DFT results

Task: estimate the r2SCAN meta-GGA result for Pd4B (P63/mmc, #194).
Answer: shear modulus 42 GPa and Young modulus 118 GPa

Task: estimate the r2SCAN meta-GGA result for TiCrNaO4 (P21/m, #11).
Answer: shear modulus 45 GPa and Young modulus 116 GPa